HSE06 predicts that rhombohedral RbTlO [R3m, rhombohedral] has a bulk modulus B of 25 GPa.

PET-OMAD-S (machine-learned potential) gives cubic RuSn [Pm-3m, cubic] a bulk modulus B of 175 GPa.

PBEsol predicts that rhombohedral Zr2WTa3 [R-3m, rhombohedral] has a bulk modulus B of 176 GPa.

PBEsol predicts that tetragonal Ta3RhPt2 [P4/mmm, tetragonal] has a bulk modulus B of 268 GPa.

PBEsol gives Sr3Al2S6 [I4/mmm] a bulk modulus B of 60 GPa.

PBEsol predicts that Sc2S2Se [Immm] has a bulk modulus B of 58 GPa.

PET-MAD-S 1.6 (machine-learned potential) predicts that Cd2Ge [Fm-3m] has a bulk modulus B of 53 GPa.

HSE06 predicts that Sr2Fe2OS2Cl2 [I4/mmm] has a bulk modulus B of 63 GPa.